Computed values

Q: What does DFT (PBEsol) give for rhombohedral Y5P (R-3m)?
A: The volume per atom is 29.3 A^3/atom.

Task: estimate the HSE06+D3(BJ) result for monoclinic TiZrSSe3 (Cm).
Answer: volume per atom 21.6 A^3/atom

Task: estimate the DFT (PBEsol) result for TiNbMoCu (Pmmm) (1 + 1 superlattice).
Answer: volume per atom 15.1 A^3/atom

Q: What does r2SCAN meta-GGA give for monoclinic SnPb3SeSTe2 (Cm) ((1,1) superlattice)?
A: The volume per atom is 31.2 A^3/atom.